| crystal | symmetry | case | method | remark | result |
|---|---|---|---|---|---|
| Cs4PBr | R-3m | neutral Cs vacancy (next to 1 Br, 6 Cs and 3 P), 24-atom cell | SCAN | - | density of states within about 0.4 eV of the Fermi level 0.337 states/eV per atom |
| NbWSe$_{4}$ | - | sheet | WC | - | density of states within about 0.4 eV of the Fermi level 0.503 states/eV per atom |
| tetragonal CuIn$_{2}$S$_{4}$ | I4$_{1}$/amd, no. 141 | point defect $\mathrm{Ge_{In}}$, on 1 of 8 sublattice sites | DFT (PBEsol) | doubtful | density of states within about 0.4 eV of the Fermi level 0.438 states/eV per atom |
| Mo3GeSi5 | Fmm2 | neutral Mo vacancy (next to 1 Ge and 9 Si), 27-atom cell | r²SCAN+SOC | doubtful: the average over energy may be far from the value at the Fermi level itself, and can even change the other way | density of states within about 0.4 eV of the Fermi level 0.139 states/eV per atom |
| Hf3TiN4 | I4/mmm | - | DFT (PBE) | - | density of states within about 0.4 eV of the Fermi level 0.374 states/eV per atom |
| monoclinic Hf$_{4}$SiCN$_{2}$ | C2/m, no. 12 | neutral point defect $\mathrm{C_{i}}$, supercell of 24 atoms | DFT (PBE) | - | density of states within about 0.4 eV of the Fermi level 0.299 states/eV per atom |
| orthorhombic ZrTiSi$_{2}$ | Pmn2$_{1}$, no. 31 | point defect $\mathrm{Ga_{Si}}$ (next to 2 Si, 3 Ti and 4 Zr), on 1 of 16 sublattice sites | DFT (PBEsol) | - | density of states within about 0.4 eV of the Fermi level 0.386 states/eV per atom |
| trigonal WMoN$_{2}$ | P3m1, no. 156 | point defect $\mathrm{Ta_{Mo}}$ (site 1 of 2), dopant: Ta, 25% | DFT-LDA | - | density of states within about 0.4 eV of the Fermi level 0.341 states/eV per atom |
| Ir4NiPd3Ge3Si5 | Pm | - | r2SCAN meta-GGA | - | density of states within about 0.4 eV of the Fermi level 0.263 states/eV per atom; energy of mixing from Ir4Ni4Ge3Si5 and Ir4Pd4Ge3Si5 in the Pm structure 9.964 meV/atom |
| tetragonal Fe$_{6}$PtPd | P4/mmm, no. 123 | point defect $\mathrm{Ru_{Fe}}$ (next to 8 Fe and 4 Pt), dopant: Ru, 16.7% | DFT (PBEsol) | - | density of states within about 0.4 eV of the Fermi level 1.246 states/eV per atom; spin polarisation near the Fermi level -9.06 %; net spin moment of the cell 11.97 μB; largest spin moment on one atom 2.623 μB |
| δ-AuSn | P6$_{3}$/mmc, no. 194 | point defect $\mathrm{Al_{Sn}}$, on 1 of 16 sublattice sites | LAK | doubtful | density of states within about 0.4 eV of the Fermi level 0.267 states/eV per atom |
| rhombohedral InGeSbTe$_{4}$ | R3m, no. 160 | - | rev-vdW-DF2 | - | density of states within about 0.4 eV of the Fermi level 0.316 states/eV per atom |
| trigonal Cu$_{2}$TeSe | P3m1, no. 156 | point defect $\mathrm{Cl_{Se}}$ (site 3 of 3), dopant: Cl, 11.1% | DFT-LDA | - | density of states within about 0.4 eV of the Fermi level 0.386 states/eV per atom |
| rhombohedral AlCu | R$\bar{3}$m, no. 166 | - | PBE+D3(BJ) | - | density of states within about 0.4 eV of the Fermi level 0.331 states/eV per atom |
| trigonal Pt$_{3}$TeSe$_{5}$ | P3m1, no. 156 | point defect $\mathrm{Cl_{Se}}$ (site 4 of 5), dopant: Cl, 20% | r2SCAN meta-GGA | - | density of states within about 0.4 eV of the Fermi level 0.417 states/eV per atom |
| RhPtO4 | Cmmm | - | LAK | - | density of states within about 0.4 eV of the Fermi level 0.478 states/eV per atom |
| orthorhombic Ti$_{2}$SiGe | Pmmm, no. 47 | neutral point defect $\mathrm{V_{Ti}}$ (site 2 of 2), supercell of 32 atoms | DFT (PBE) | - | density of states within about 0.4 eV of the Fermi level 0.696 states/eV per atom |
| tetragonal CdSnHg$_{2}$Te$_{4}$ | P4/mmm, no. 123 | - | DFT (PBE) | - | density of states within about 0.4 eV of the Fermi level 0.375 states/eV per atom |
| orthorhombic Nb$_{2}$VC$_{3}$ | Immm, no. 71 | - | DFT (PBEsol) | - | density of states within about 0.4 eV of the Fermi level 0.464 states/eV per atom; Drude plasma energy (mean over directions) 6.264 eV; resistivity times mean free path, ρλ (mean over directions) 7.608 10⁻¹⁶ Ω m²; energy of mixing from NbC and VC in the Fm-3m structure 54.65 meV/atom |
| hexagonal ReRuB$_{4}$ | P$\bar{6}$m2, no. 187 | neutral point defect $\mathrm{V_{B}}$ (site 2 of 2), supercell of 24 atoms | revTPSS | - | density of states within about 0.4 eV of the Fermi level 0.277 states/eV per atom |
| Laves phase CsBi$_{2}$ | - | neutral point defect $\mathrm{V_{Bi}}$, supercell of 24 atoms | DFT (PBEsol) | doubtful | density of states within about 0.4 eV of the Fermi level 0.369 states/eV per atom |
| InGaNAs | R3m | neutral As-on-Ga antisite, 28-atom cell | r2SCAN meta-GGA | - | density of states within about 0.4 eV of the Fermi level 0.143 states/eV per atom |
| NbWS4 | R3m | neutral W vacancy, 24-atom cell | GFN1-xTB (tight binding) | - | density of states within about 0.4 eV of the Fermi level 0.717 states/eV per atom |
| trigonal TaNbCN | P3m1, no. 156 | at a (0001) biaxial strain of -0.5% | r2SCAN meta-GGA | - | density of states within about 0.4 eV of the Fermi level 0.376 states/eV per atom |